Relaxed structures from a DFT study of these cases:
- a layer of atomic F on the Si-terminated tetragonal WSi2(112) surface; 9.7 F atoms/nm²
- subsurface interstitial F under the Si-terminated tetragonal WSi2(112) surface
- inward diffusion of F at the Si-terminated tetragonal WSi2(112) surface
- outward diffusion of F at the Si-terminated tetragonal WSi2(112) surface
- the transition state for diffusion of F into the Si-terminated tetragonal WSi2(112) surface

They can include metastable forms, forms that only their symmetry keeps from distorting, and reference structures, such as a clean host or a free molecule. Many lattices were held, and may come from another functional. Learned potentials proposed many of the starting structures, and made any amorphous part.

A slab (8 F, 48 Si and 20 W atoms), relaxed in rev-vdW-DF2 with the first 20 atoms held:
76
Lattice="9.1245 0 0 -4.5622 9.0855 0 0 0 24" pbc="T T F"
Si 2.281 3.577 5.5
Si 6.843 3.577 5.5
Si -2.281 8.12 5.5
Si 2.281 8.12 5.5
Si 0 2.423 6.17
Si 4.562 2.423 6.17
Si 0 6.966 6.17
Si 4.562 6.966 6.17
W 2.281 1.302 6.821
W 6.843 1.302 6.821
W -2.281 5.844 6.821
W 2.281 5.844 6.821
Si 0 0.18 7.473
Si 4.562 0.18 7.473
Si 0 4.723 7.473
Si 4.562 4.723 7.473
Si 2.281 3.569 8.143
Si 6.843 3.569 8.143
Si -2.281 8.111 8.143
Si 2.281 8.111 8.143
W 0.004 2.428 8.822
W 4.563 2.435 8.819
W -0.017 6.988 8.828
W 4.572 6.984 8.807
Si 2.285 1.298 9.422
Si 6.843 1.291 9.41
Si -2.283 5.838 9.422
Si 2.279 5.839 9.411
Si -0.007 0.15 10.13
Si 4.567 0.172 10.134
Si 0.01 4.696 10.138
Si 4.573 4.692 10.125
W 2.291 3.566 10.768
W 6.865 3.557 10.764
W -2.273 8.111 10.821
W 2.274 8.111 10.762
Si 0.013 2.412 11.428
Si 4.508 6.944 11.387
Si -0.025 7.005 11.434
Si 4.581 2.452 11.456
Si 2.354 1.344 12.147
Si 6.82 1.3 12.101
Si -2.266 5.754 12.096
Si 2.294 5.825 12.086
W 0.064 0.132 12.714
W 4.574 4.72 12.7
W 4.628 0.189 12.751
W 0.015 4.655 12.757
F -2.713 8.03 12.92
Si 6.875 3.543 13.394
Si 2.285 3.57 13.397
Si 2.354 8.12 13.376
Si 0.183 6.885 13.871
Si 0.025 2.354 14.07
Si 4.498 6.876 14.145
Si 4.576 2.519 14.188
W 6.893 1.259 14.649
W 2.288 5.794 14.648
W 2.288 1.367 14.693
W -2.277 5.736 14.704
Si -1.36 8.149 14.895
Si 0.013 5.093 15.619
Si 4.687 0.601 15.685
Si 4.556 4.999 15.811
Si -0.027 0.771 15.964
Si 2.578 3.481 15.979
Si 6.623 3.463 15.958
Si 2.369 8 15.978
Si -3.344 7.788 16.137
F 0.02 3.923 16.804
F 4.53 5.473 17.389
F -0.074 1.191 17.535
F 6.541 3.418 17.574
F 2.585 3.458 17.597
F 2.307 8.07 17.598
F -2.882 7.818 17.693

A slab (8 F, 48 Si and 20 W atoms), relaxed in rev-vdW-DF2 with the first 20 atoms held:
76
Lattice="9.1245 0 0 -4.5622 9.0855 0 0 0 24" pbc="T T F"
Si 2.281 3.577 5.5
Si 6.843 3.577 5.5
Si -2.281 8.12 5.5
Si 2.281 8.12 5.5
Si 0 2.423 6.17
Si 4.562 2.423 6.17
Si 0 6.966 6.17
Si 4.562 6.966 6.17
W 2.281 1.302 6.821
W 6.843 1.302 6.821
W -2.281 5.844 6.821
W 2.281 5.844 6.821
Si 0 0.18 7.473
Si 4.562 0.18 7.473
Si 0 4.723 7.473
Si 4.562 4.723 7.473
Si 2.281 3.569 8.143
Si 6.843 3.569 8.143
Si -2.281 8.111 8.143
Si 2.281 8.111 8.143
W -0.001 2.437 8.811
W 4.562 2.44 8.802
W 0.001 6.972 8.812
W 4.562 6.985 8.791
Si 2.278 1.296 9.427
Si 6.845 1.296 9.429
Si -2.282 5.843 9.42
Si 2.28 5.843 9.421
Si 4.564 0.14 10.087
Si 0.002 0.157 10.137
Si 0.001 4.693 10.137
Si 4.564 4.714 10.127
W 2.28 3.562 10.782
W 6.845 3.564 10.782
W -2.273 8.115 10.762
W 2.274 8.115 10.763
Si -0.001 2.417 11.418
Si 4.563 2.406 11.362
Si -0.001 6.991 11.442
Si 4.561 6.975 11.402
Si -2.296 5.841 12.097
Si 2.296 5.841 12.098
Si 2.335 1.311 12.169
Si 6.792 1.31 12.167
W 4.563 4.762 12.648
W 4.563 0.097 12.706
W 0.001 0.154 12.7
W 0.002 4.683 12.775
Si 2.184 3.566 13.405
Si 6.943 3.565 13.405
Si -2.344 8.118 13.397
Si 2.344 8.118 13.396
F 4.564 2.982 13.876
Si 0.002 2.358 14.003
Si 4.563 6.932 14.012
Si 0.001 6.98 14.016
W 2.227 1.259 14.748
W 6.899 1.258 14.746
W -2.297 5.798 14.67
W 2.301 5.799 14.671
Si 4.564 0.073 15.272
Si 4.563 2.41 15.536
Si 0.002 5.099 15.569
Si 4.563 5.355 15.912
Si 0.001 0.914 15.96
Si 2.426 3.53 16.04
Si 6.698 3.529 16.041
Si -2.105 7.951 16.02
Si 2.108 7.952 16.02
F -0.001 4.014 16.847
F 4.563 5.64 17.508
F -0.001 0.952 17.58
F -2.158 8.032 17.637
F 2.156 8.034 17.638
F 2.501 3.571 17.661
F 6.624 3.569 17.661

A slab (8 F, 48 Si and 20 W atoms), relaxed in rev-vdW-DF2 with the first 20 atoms held:
76
Lattice="9.1245 0 0 -4.5622 9.0855 0 0 0 24" pbc="T T F"
Si 2.281 3.577 5.5
Si 6.843 3.577 5.5
Si -2.281 8.12 5.5
Si 2.281 8.12 5.5
Si 0 2.423 6.17
Si 4.562 2.423 6.17
Si 0 6.966 6.17
Si 4.562 6.966 6.17
W 2.281 1.302 6.821
W 6.843 1.302 6.821
W -2.281 5.844 6.821
W 2.281 5.844 6.821
Si 0 0.18 7.473
Si 4.562 0.18 7.473
Si 0 4.723 7.473
Si 4.562 4.723 7.473
Si 2.281 3.569 8.143
Si 6.843 3.569 8.143
Si -2.281 8.111 8.143
Si 2.281 8.111 8.143
W -0.005 2.446 8.819
W 4.558 2.432 8.815
W 0.018 6.993 8.816
W 4.562 6.971 8.826
Si -2.255 5.858 9.336
Si 2.277 1.309 9.43
Si 6.844 1.273 9.404
Si 2.27 5.836 9.416
Si 0.033 0.171 10.143
Si 4.554 0.18 10.13
Si 4.458 4.66 10.086
Si -0.013 4.708 10.159
W 6.89 3.492 10.73
W 2.264 3.565 10.79
W -2.247 8.146 10.811
W 2.295 8.133 10.763
Si 0 2.427 11.444
Si 0.146 7.039 11.38
Si 4.488 7.034 11.425
Si 4.57 2.457 11.47
F 6.269 5.267 11.705
Si 2.298 1.31 12.133
Si 6.823 1.306 12.131
Si 2.276 5.835 12.128
Si -1.732 6.332 12.486
W -0.013 0.179 12.726
W 4.569 0.193 12.785
W 0.05 4.641 12.816
W 4.5 4.704 12.765
Si 2.278 3.562 13.444
Si 2.334 8.128 13.409
Si 6.907 3.554 13.518
Si -2.45 8.244 13.558
Si 0.006 2.379 14.033
Si 4.577 6.909 14.08
Si 4.561 2.476 14.223
Si 0.052 7.138 14.355
W 2.279 1.315 14.716
W 6.86 1.27 14.701
W 2.282 5.837 14.664
W -2.256 5.851 14.782
Si 4.577 0.27 15.443
Si 0.032 5.005 15.588
Si 4.549 5.282 15.936
Si 0.008 0.974 15.975
Si 6.375 3.443 16.037
Si 2.743 3.486 16.033
Si 2.183 8.023 16.008
Si -2.053 8.034 16.095
F 0.022 3.851 16.782
F 4.543 5.759 17.494
F -0.003 1.026 17.591
F 2.203 8.082 17.625
F 6.416 3.447 17.656
F 2.7 3.49 17.652
F -2.088 8.158 17.708

A slab (8 F, 48 Si and 20 W atoms), relaxed in rev-vdW-DF2 with the first 20 atoms held:
76
Lattice="9.1245 0 0 -4.5622 9.0855 0 0 0 24" pbc="T T F"
Si 2.281 3.577 5.5
Si 6.843 3.577 5.5
Si -2.281 8.12 5.5
Si 2.281 8.12 5.5
Si 0 2.423 6.17
Si 4.562 2.423 6.17
Si 0 6.966 6.17
Si 4.562 6.966 6.17
W 2.281 1.302 6.821
W 6.843 1.302 6.821
W -2.281 5.844 6.821
W 2.281 5.844 6.821
Si 0 0.18 7.473
Si 4.562 0.18 7.473
Si 0 4.723 7.473
Si 4.562 4.723 7.473
Si 2.281 3.569 8.143
Si 6.843 3.569 8.143
Si -2.281 8.111 8.143
Si 2.281 8.111 8.143
W -0.001 2.434 8.813
W 4.568 2.433 8.83
W 0.011 6.98 8.814
W 4.547 6.989 8.824
Si 2.28 1.293 9.41
Si 6.847 1.298 9.421
Si -2.285 5.84 9.41
Si 2.281 5.839 9.421
Si 0.002 0.168 10.137
Si 4.557 0.152 10.11
Si 0.011 4.687 10.128
Si 4.569 4.704 10.139
W 2.289 3.554 10.768
W 6.866 3.575 10.771
W -2.271 8.112 10.759
W 2.269 8.109 10.82
Si 0.017 2.442 11.439
Si -0.045 6.956 11.408
Si 4.574 2.428 11.458
Si 4.539 7.001 11.451
Si 2.268 1.29 12.098
Si 6.894 1.349 12.136
Si -2.286 5.832 12.088
Si 2.292 5.751 12.083
W 0.051 0.183 12.709
W 4.567 4.695 12.695
W 4.619 0.125 12.763
W 0.028 4.686 12.815
F 1.898 8.031 12.925
Si 2.304 3.523 13.395
Si 6.853 3.587 13.384
Si -2.286 8.111 13.368
Si 4.648 6.844 13.993
Si -0.078 6.969 14.046
Si 0.041 2.357 14.105
Si 4.578 2.535 14.273
W 2.355 1.235 14.639
W -2.275 5.823 14.644
W 6.841 1.41 14.656
W 2.267 5.72 14.728
Si 3.207 8.278 15.045
Si 4.681 0.221 15.392
Si -0.06 4.931 15.535
Si 4.571 5.216 15.896
Si 0.142 0.811 15.988
Si 2.686 3.444 15.958
Si 6.431 3.521 15.965
Si -2.336 8.038 15.966
Si 1.112 7.28 16.28
F 0.017 3.857 16.789
F 4.576 5.71 17.451
F 0.06 1.118 17.573
F 2.699 3.41 17.578
F 6.473 3.488 17.586
F -2.279 8.079 17.586
F 1.045 7.291 17.894

A slab (8 F, 48 Si and 20 W atoms), relaxed in rev-vdW-DF2 with the first 20 atoms held:
76
Lattice="9.1245 0 0 -4.5622 9.0855 0 0 0 24" pbc="T T F"
Si 2.281 3.577 5.5
Si 6.843 3.577 5.5
Si -2.281 8.12 5.5
Si 2.281 8.12 5.5
Si 0 2.423 6.17
Si 4.562 2.423 6.17
Si 0 6.966 6.17
Si 4.562 6.966 6.17
W 2.281 1.302 6.821
W 6.843 1.302 6.821
W -2.281 5.844 6.821
W 2.281 5.844 6.821
Si 0 0.18 7.473
Si 4.562 0.18 7.473
Si 0 4.723 7.473
Si 4.562 4.723 7.473
Si 2.281 3.569 8.143
Si 6.843 3.569 8.143
Si -2.281 8.111 8.143
Si 2.281 8.111 8.143
W -0.001 2.436 8.799
W 4.562 2.437 8.811
W 0 6.98 8.808
W 4.562 6.981 8.8
Si 2.28 1.297 9.417
Si 6.842 1.296 9.417
Si -2.281 5.839 9.419
Si 2.28 5.839 9.419
Si 0.002 0.155 10.124
Si 4.563 0.15 10.115
Si 0.001 4.706 10.136
Si 4.564 4.697 10.134
W 2.289 3.564 10.762
W 6.836 3.564 10.763
W -2.275 8.112 10.766
W 2.276 8.111 10.766
Si -0.001 2.436 11.393
Si 4.562 2.44 11.445
Si 4.562 6.963 11.397
Si -0.001 6.996 11.45
Si 2.289 1.299 12.099
Si 6.838 1.3 12.099
Si -2.279 5.837 12.109
Si 2.28 5.836 12.109
W 0.001 0.147 12.686
W 0 4.709 12.694
W 4.563 4.698 12.713
W 4.565 0.17 12.756
Si 2.257 3.592 13.393
Si 6.865 3.593 13.398
Si -2.322 8.116 13.394
Si 2.322 8.115 13.395
Si 0.004 2.403 13.945
Si 4.563 6.93 13.974
Si 0 6.953 14.093
Si 4.567 2.431 14.163
W 2.254 1.279 14.649
W 6.881 1.277 14.649
W -2.279 5.806 14.694
W 2.279 5.802 14.694
Si 4.567 0.207 15.355
Si 0.005 0.952 15.887
Si 2.448 3.502 15.947
Si 4.569 5.532 15.914
Si 6.73 3.497 15.961
Si -2.094 8.017 16.003
Si 2.096 8.013 16.003
Si -0.001 5.373 16.103
F -0.058 3.792 16.737
F 0.005 1.002 17.505
F 2.69 3.488 17.547
F 6.406 3.484 17.547
F 4.559 5.865 17.499
F 0.009 6.174 17.52
F 2.262 8.15 17.603
F -2.253 8.151 17.604

A slab (8 F, 48 Si and 20 W atoms), relaxed in rev-vdW-DF2 with the first 20 atoms held:
76
Lattice="9.1245 0 0 -4.5622 9.0855 0 0 0 24" pbc="T T F"
Si 2.281 3.577 5.5
Si 6.843 3.577 5.5
Si -2.281 8.12 5.5
Si 2.281 8.12 5.5
Si 0 2.423 6.17
Si 4.562 2.423 6.17
Si 0 6.966 6.17
Si 4.562 6.966 6.17
W 2.281 1.302 6.821
W 6.843 1.302 6.821
W -2.281 5.844 6.821
W 2.281 5.844 6.821
Si 0 0.18 7.473
Si 4.562 0.18 7.473
Si 0 4.723 7.473
Si 4.562 4.723 7.473
Si 2.281 3.569 8.143
Si 6.843 3.569 8.143
Si -2.281 8.111 8.143
Si 2.281 8.111 8.143
W -0.001 2.436 8.808
W 4.562 2.439 8.805
W 0.001 6.974 8.8
W 4.562 6.985 8.795
Si 2.278 1.295 9.429
Si 6.845 1.295 9.431
Si -2.282 5.842 9.42
Si 2.28 5.842 9.42
Si 4.564 0.143 10.091
Si 0.002 0.154 10.137
Si 0.001 4.699 10.132
Si 4.563 4.714 10.133
W 2.289 3.559 10.78
W 6.835 3.56 10.781
W -2.277 8.117 10.763
W 2.278 8.117 10.764
Si -0.001 2.409 11.402
Si 4.562 2.403 11.377
Si -0.001 6.989 11.415
Si 4.562 6.974 11.418
Si -2.296 5.842 12.098
Si 2.297 5.843 12.099
Si 2.337 1.311 12.172
Si 6.791 1.31 12.17
W 4.563 0.083 12.717
W 0.002 0.153 12.709
W 0.001 4.696 12.684
W 4.562 4.753 12.665
Si 2.166 3.587 13.403
Si 6.96 3.586 13.402
Si -2.349 8.112 13.396
Si 2.35 8.111 13.395
F 4.564 2.982 13.942
Si 0.001 2.383 13.982
Si 0.001 6.928 13.955
Si 4.563 6.916 14.053
W 2.218 1.269 14.748
W 6.908 1.266 14.746
W -2.28 5.801 14.687
W 2.283 5.802 14.688
Si 4.564 0.098 15.278
Si 4.559 2.463 15.626
Si 0 0.925 15.943
Si 4.562 5.277 15.941
Si 0.001 5.514 15.923
Si 2.282 3.532 16
Si 6.831 3.529 16.001
Si -2.129 7.984 16.026
Si 2.135 7.985 16.025
F 4.563 5.513 17.545
F 0 5.746 17.528
F -0.001 1.004 17.562
F 2.187 3.588 17.62
F 6.94 3.584 17.619
F -2.253 8.065 17.638
F 2.254 8.065 17.637

A slab (8 F, 48 Si and 20 W atoms), relaxed in rev-vdW-DF2 with the first 20 atoms held:
76
Lattice="9.1245 0 0 -4.5622 9.0855 0 0 0 24" pbc="T T F"
Si 2.281 3.577 5.5
Si 6.843 3.577 5.5
Si -2.281 8.12 5.5
Si 2.281 8.12 5.5
Si 0 2.423 6.17
Si 4.562 2.423 6.17
Si 0 6.966 6.17
Si 4.562 6.966 6.17
W 2.281 1.302 6.821
W 6.843 1.302 6.821
W -2.281 5.844 6.821
W 2.281 5.844 6.821
Si 0 0.18 7.473
Si 4.562 0.18 7.473
Si 0 4.723 7.473
Si 4.562 4.723 7.473
Si 2.281 3.569 8.143
Si 6.843 3.569 8.143
Si -2.281 8.111 8.143
Si 2.281 8.111 8.143
W -0.001 2.437 8.801
W 4.562 2.437 8.808
W 0.001 6.979 8.801
W 4.561 6.981 8.803
Si 2.279 1.298 9.417
Si 6.844 1.298 9.418
Si -2.283 5.838 9.419
Si 2.281 5.839 9.419
Si 0.001 0.157 10.128
Si 4.563 0.152 10.109
Si 0 4.702 10.132
Si 4.564 4.701 10.139
W 2.288 3.564 10.763
W 6.836 3.565 10.768
W -2.275 8.112 10.763
W 2.276 8.111 10.766
Si -0.004 2.442 11.403
Si 4.564 2.439 11.43
Si -0.002 6.984 11.419
Si 4.562 6.97 11.413
Si 2.285 1.3 12.095
Si 6.838 1.304 12.098
Si -2.278 5.835 12.11
Si 2.277 5.836 12.116
W 0 0.164 12.697
W 4.563 0.152 12.741
W -0.001 4.71 12.696
W 4.562 4.7 12.716
Si 2.283 3.594 13.394
Si -2.34 8.12 13.395
Si 2.336 8.116 13.391
Si 6.843 3.604 13.453
Si -0.013 2.434 13.971
Si 4.565 6.936 14.007
Si 0.006 6.97 14.01
Si 4.552 2.382 14.075
W 2.24 1.289 14.648
W 6.87 1.27 14.647
W -2.28 5.834 14.694
W 2.299 5.802 14.708
Si 4.563 0.267 15.366
Si -0.013 0.937 15.879
Si -0.027 5.515 15.948
Si 2.238 3.518 15.956
Si 4.606 5.52 16.024
Si 2.132 8.041 15.999
Si -2.102 8.058 16.001
Si 6.687 3.466 16.063
F 5.03 3.679 16.733
F 0.01 1.01 17.496
F -1.682 3.502 17.502
F 0.03 5.863 17.53
F 4.553 6.095 17.537
F 2.216 3.536 17.574
F -2.213 8.171 17.609
F 2.22 8.166 17.608

A slab (8 F, 48 Si and 20 W atoms), relaxed in rev-vdW-DF2 with the first 20 atoms held:
76
Lattice="9.1245 0 0 -4.5622 9.0855 0 0 0 24" pbc="T T F"
Si 2.281 3.577 5.5
Si 6.843 3.577 5.5
Si -2.281 8.12 5.5
Si 2.281 8.12 5.5
Si 0 2.423 6.17
Si 4.562 2.423 6.17
Si 0 6.966 6.17
Si 4.562 6.966 6.17
W 2.281 1.302 6.821
W 6.843 1.302 6.821
W -2.281 5.844 6.821
W 2.281 5.844 6.821
Si 0 0.18 7.473
Si 4.562 0.18 7.473
Si 0 4.723 7.473
Si 4.562 4.723 7.473
Si 2.281 3.569 8.143
Si 6.843 3.569 8.143
Si -2.281 8.111 8.143
Si 2.281 8.111 8.143
W -0.002 2.434 8.804
W 4.565 2.439 8.81
W 0.001 6.979 8.814
W 4.559 6.979 8.813
Si 2.281 1.3 9.42
Si 6.842 1.302 9.413
Si -2.285 5.837 9.426
Si 2.28 5.836 9.421
Si 0.006 0.157 10.125
Si 4.562 0.162 10.134
Si 0.001 4.68 10.105
Si 4.562 4.696 10.136
W 2.278 3.572 10.761
W 6.843 3.569 10.766
W -2.27 8.102 10.762
W 2.27 8.109 10.766
Si 0.005 2.438 11.435
Si 4.553 2.435 11.444
Si -0.014 6.954 11.398
Si 4.571 6.964 11.421
Si 2.316 1.298 12.095
Si 6.844 1.304 12.073
Si 2.243 5.841 12.114
Si -2.251 5.851 12.157
W 0.035 0.15 12.676
W 4.577 0.191 12.727
W 4.542 4.718 12.71
W -0.013 4.589 12.775
Si 2.447 8.171 13.322
Si 2.268 3.579 13.422
Si 6.812 3.561 13.379
Si -2.288 8.106 13.396
Si -0.011 2.316 14.027
F 0.363 7.299 14.017
Si 4.557 2.487 14.088
Si 4.552 6.945 14.09
W 2.305 1.272 14.644
W 6.782 1.267 14.632
W 2.239 5.902 14.64
W -2.339 5.815 14.702
Si -0.077 4.807 15.303
Si 4.534 0.483 15.573
Si -0.245 7.109 15.736
Si 4.51 5.11 15.814
Si -0.033 0.808 15.905
Si -2.85 8.078 15.93
Si 2.796 3.371 15.97
Si 6.469 3.454 15.955
Si 2.749 8.086 15.954
F 0.103 3.852 16.629
F 4.493 5.637 17.367
F -0.052 1.221 17.474
F 2.632 3.44 17.579
F 6.493 3.42 17.575
F -2.669 8.079 17.55
F 2.57 8.078 17.567

A slab (8 F, 48 Si and 20 W atoms), relaxed in rev-vdW-DF2 with the first 20 atoms held:
76
Lattice="9.1245 0 0 -4.5622 9.0855 0 0 0 24" pbc="T T F"
Si 2.281 3.577 5.5
Si 6.843 3.577 5.5
Si -2.281 8.12 5.5
Si 2.281 8.12 5.5
Si 0 2.423 6.17
Si 4.562 2.423 6.17
Si 0 6.966 6.17
Si 4.562 6.966 6.17
W 2.281 1.302 6.821
W 6.843 1.302 6.821
W -2.281 5.844 6.821
W 2.281 5.844 6.821
Si 0 0.18 7.473
Si 4.562 0.18 7.473
Si 0 4.723 7.473
Si 4.562 4.723 7.473
Si 2.281 3.569 8.143
Si 6.843 3.569 8.143
Si -2.281 8.111 8.143
Si 2.281 8.111 8.143
W -0.001 2.44 8.806
W 4.562 2.441 8.812
W -0.001 6.974 8.823
W 4.562 6.98 8.801
Si 2.279 1.301 9.416
Si 6.844 1.299 9.412
Si -2.283 5.839 9.418
Si 2.282 5.838 9.419
Si 0.003 0.159 10.12
Si 4.564 0.15 10.104
Si 0.002 4.693 10.137
Si 4.562 4.701 10.133
W 2.27 8.104 10.749
W 2.27 3.572 10.779
W 6.853 3.574 10.771
W -2.267 8.106 10.757
Si 0.002 2.448 11.425
Si 4.556 2.451 11.427
Si 4.567 6.971 11.403
Si -0.002 6.986 11.463
Si 2.287 1.303 12.098
Si 6.846 1.294 12.073
Si -2.279 5.835 12.107
Si 2.271 5.835 12.109
W 0.006 0.151 12.67
W 4.565 0.17 12.721
W 4.549 4.708 12.705
W 0.008 4.689 12.884
Si 2.33 8.115 13.342
Si 6.835 3.57 13.397
Si -2.326 8.103 13.369
Si 2.265 3.585 13.472
Si 0.014 2.355 13.998
Si 4.552 6.956 14.014
Si 4.577 2.395 14.08
Si 0.008 7.051 14.132
W 2.292 1.223 14.643
W 6.853 1.253 14.617
W -2.358 5.825 14.649
W 2.365 5.891 14.657
Si 4.588 0.18 15.33
Si -0.36 4.814 15.625
Si 0.033 0.908 15.886
Si 3.042 3.326 15.937
Si 6.17 3.397 15.938
Si 4.552 5.381 15.938
Si 2.307 8.127 15.903
Si -2.135 7.973 15.963
F 0.977 5.545 16.421
F -0.239 3.546 16.662
F 0.003 0.881 17.505
F 2.731 3.435 17.526
F 4.56 5.779 17.514
F 2.206 8.079 17.519
F 6.213 3.346 17.561
F -2.064 8.073 17.577
